First-principles data

Q: What does r2SCAN+rVV10 give for Ni<sub>3</sub>Sn<sub>4</sub>(100) (C2/m) grown on Ti<sub>2</sub>AlN(0001) (P6<sub>3</sub>/mmc) (remark: the work of separation and contact potential missed their lab checks)?
A: The work of separation (WoS) is 3.48 J/m² and the contact potential difference (CPD) is -0.38 eV.

Task: estimate the r2SCAN+SOC result for Hf<sub>2</sub>ZrTaFe<sub>8</sub> in P3m1.
Answer: magnetocrystalline anisotropy constant 0.11 MJ/m³ and MAE 0.015 meV per magnetic atom

Q: What does r2SCAN+SOC give for Ni2In-type FeNiGe?
A: The orbital moment μ<sub>L</sub> of Fe for spins parallel to the c axis is 0.052 Bohr magnetons and the orbital moment per Fe atom (M ∥ a) is 0.046 Bohr magnetons.

Task: estimate the r²SCAN result for Au-197 Moessbauer spectrometry of Pd<sub>6</sub>AgAu<sub>2</sub> in C2/m.
Answer: Au quadrupole splitting -0.23 mm/s, V<sub>zz</sub>(Au) -2.08 ×10²¹ V/m² and η<sub>Q</sub>(Au) 0.52

Task: estimate the r²SCAN result for 4H-aluminium nitride.
Answer: scattering efficiency per unit path length and solid angle of the strongest Raman peak 23 ×10⁻⁹ per cm per sr and differential Raman cross section per unit volume summed over all lines 82 ×10⁻⁹ per cm per sr

Q: What does r2SCAN+SOC give for Zr<sub>3</sub>Fe<sub>3</sub>GaGe<sub>2</sub> in P-62m?
A: The orbital moment per Ga atom (M ∥ a) is -0.003 Bohr magnetons, the orbital moment μ<sub>L</sub> of Zr with magnetisation parallel to [120] is -0.008 Bohr magnetons and the orbital moment μ<sub>L</sub> of Ga with magnetisation parallel to [120] is -0.003 Bohr magnetons.

Task: estimate the r2SCAN+U+rVV10 result for TlSrFe<sub>2</sub>Br<sub>8</sub> in P1.
Answer: electron DOS effective mass 14 m_0, effective DOS N<sub>c</sub> (T = 300 K) 1.3e+21 cm^-3, separation between the lowest conduction band and the next one of the same spin 0.04 eV, hole DOS mass m<sub>dh</sub> 11 m_0, effective density of states at the valence band edge at 300 K 9.6e+20 cm^-3 and VB1–VB2 splitting in the spin channel of the VBM 0.56 eV

Q: What does r2SCAN+SOC give for Mn<sub>2</sub>PdAu in Pmmm?
A: The magnetocrystalline anisotropy constant is 0.76 MJ/m³ and the MAE is 0.15 meV per magnetic atom.

Task: estimate the r2SCAN with HSE06 band edges result for O<sub>F</sub> in strontium nitride fluoride in Fd-3m (defect formation energy minimized over growth conditions) (remark: further charges may be stable).
Answer: formation energy (E<sub>F</sub> = E<sub>g</sub>/2) 0.54 eV

Task: estimate the G0W0@r2SCAN result for Ba<sub>2</sub>V<sub>2</sub>Te<sub>2</sub>O<sub>11</sub> in P2<sub>1</sub>/m (single point on the r2SCAN geometry).
Answer: calculated VBM–CBM gap 5.19 eV

Task: estimate the r²SCAN result for amorphous Fe67B20W13 (remark: a learned potential made the glass).
Answer: E 168.129 GPa

Task: estimate the r2SCAN with HSE06 band edges result for W<sub>Sb</sub> in AgGeSbO<sub>5</sub> in C2/c (defect formation energy minimized over growth conditions) (remark: further charges may be stable).
Answer: formation energy in the +1 charge state with the Fermi level at the valence band maximum -0.70 eV and formation energy in the 0 charge state with the Fermi level at the valence band maximum 1.37 eV